tetragonal LaSi2 (lanthanum disilicide) (I4_1/amd) (stoichiometric composition) was studied in r²SCAN + transition-state theory with r²SCAN vibrations (remark: this method missed its lab check on diffusion in compounds; leaves out a mechanism that could be faster; a lower path may exist), where its Arrhenius activation energy at 300 °C of the net-transport (not tracer) diffusivity of La (in the basal plane) equals 3.35 eV, its log10 of the net-transport (not tracer) diffusivity of La in cm²/s at 100 °C (in the basal plane) equals -46.4, its log10 of the net-transport (not tracer) diffusivity of La in cm²/s at 300 °C (in the basal plane) equals -30.6, its log10 of the net-transport (not tracer) diffusivity of La in cm²/s at 400 °C (in the basal plane) equals -26.2, its prefactor of the net-transport (not tracer) diffusivity of La (in the basal plane) equals 0.07 cm²/s and its activation volume of the net-transport (not tracer) diffusivity of La (in the basal plane) equals 1.87 atomic volumes.